amorphous In-Ga-Zn oxide (In:Ga:Zn = 1:2:1), Zn atom (bonded to 4 O; 3.23 Å from the defect) at an O vacancy holding one H (charge +1; as H on metal; the missing O was bonded to 3 Ga; nearest metals Ga at 1.7 Å, Ga at 2.7 Å, Zn at 3.2 Å, Ga at 3.3 Å and Zn at 3.5 Å) / r2SCAN meta-GGA (remark: such values missed their lab check; a learned potential made the glass) / C_Q(⁶⁷Zn): 25.1 MHz / EFG asymmetry parameter η: 0.64
amorphous In-Ga-Zn oxide (In:Ga:Zn = 5:1:3), Zn atom (bonded to 4 O; to 5 O without the defect; 3.58 Å from the defect) at interstitial H (charge +1; as a hydroxyl; nearest metals Zn at 2.4 Å, In at 2.7 Å, Ga at 2.8 Å, In at 2.8 Å and Zn at 3.0 Å) / LAK on r²SCAN geometries (remark: such values missed their lab check; a learned potential made the glass) / C_Q(⁶⁷Zn): 15.6 MHz
non-crystalline In–Ga–Zn oxide with [In]:[Ga]:[Zn] = 1:3:6, Zn atom (bonded to 4 O; 3.67 Å from the defect) at interstitial H (charge +1; as a hydroxyl; nearest metals Zn at 2.5 Å, Zn at 2.5 Å, Zn at 2.5 Å, In at 2.6 Å and Zn at 3.1 Å) / HSE06 on r²SCAN geometries (remark: such values missed their lab check; a learned potential made the glass) / C_Q(⁶⁷Zn): 25.4 MHz
amorphous In-Ga-Zn oxide (In:Ga:Zn = 4:2:3), Zn atom (bonded to 4 O at 1.88 to 1.99 Å), defect-free, quenched sample 4 / LAK on r²SCAN geometries (remark: such values missed their lab check; a learned potential made the glass) / C_Q(⁶⁷Zn): -23.4 MHz
amorphous phase of InGaZnO₄ (270 K/ps quench), Zn atom (bonded to 5 O at 1.92 to 2.10 Å), defect-free quenched configuration #5 / r²SCAN with semicore states (remark: such values missed their lab check; a learned potential made the glass) / C_Q(⁶⁷Zn): 23.5 MHz
non-crystalline In-Zn oxide of metal composition In:Zn = 1:3, Zn atom (bonded to 4 O at 1.97 to 2.09 Å), defect-free quenched configuration #4 / HSE06 on r²SCAN geometries (remark: such values missed their lab check; a learned potential made the glass) / C_Q(⁶⁷Zn): 21.3 MHz
amorphous In-Ga-Zn oxide (In:Ga:Zn = 1:1:2), Zn atom (bonded to 5 O; 2.45 Å from the defect) at interstitial H (charge -1; as a hydroxyl; nearest metals Zn at 2.3 Å, Zn at 2.5 Å, Zn at 2.6 Å, In at 2.9 Å and Zn at 2.9 Å) / HSE06 on r²SCAN geometries (remark: such values missed their lab check; a learned potential made the glass; it may ionize in a larger cell; metals trap two of the electrons, and in HSE06 such forms are almost never as stable as charge +1; includes a lasting rearrangement of the glass) / C_Q(⁶⁷Zn): -12.0 MHz
amorphous In-Ga-Zn oxide (In:Ga:Zn = 2:2:1), Zn atom (bonded to 5 O at 1.90 to 2.47 Å), defect-free, quenched sample 6 / LAK on r²SCAN geometries (remark: such values missed their lab check; a learned potential made the glass; the sign means little, as η is near 1) / C_Q(⁶⁷Zn): 31.6 MHz